Calculated properties

Within TASK, substitutional N on the O site near the interface of Al2O3 on Al0.25Ga0.75N(0001) (amorphous Al2O3 on Al0.25Ga0.75N(0001) (Ga face), interface no. 1, 2.8 Å from the interface into the Al2O3, site with 4 Al nearest neighbours) (remark: one site in one model; shallow levels aren't counted; includes a wider rearrangement of the stack; its depth differs with its charge) is found to have a q(EF = E_VBM), Al0.25Ga0.75N of 2 e and a q(EF = E_CBM), Al0.25Ga0.75N of -1 e. the Si-substituted Al dangling bond (three N back-bonds) near the Si3N4/polar Al0.25Ga0.75N interface (within Al0.25Ga0.75N at 0.7 Å from interface 1, formed by Si3N4 and the metal-polar (0001) surface of Al0.25Ga0.75N) was studied in TASK (remark: one site in one model; shallow levels aren't counted; the defect moves or rebonds away from this site), where its q(EF = E_VBM), Al0.25Ga0.75N equals 2 e and its q(EF = E_CBM), Al0.25Ga0.75N equals 0.00 e. Within HSE06, interstitial H near the interface of SiO2 on the polar faces of Al0.25Ga0.75N (3.4 Å into the Al0.25Ga0.75N from interface 1, the metal face, (0001), of Al0.25Ga0.75N against SiO2, bonded to 1 N at charge +1, bonded to 2 Al + 1 Ga at charge -1) (remark: one site in one model; shallow levels aren't counted; its depth differs with its charge) is found to have a q(EF = E_VBM), Al0.25Ga0.75N of 1 e and a q(EF = E_CBM), Al0.25Ga0.75N of -1 e.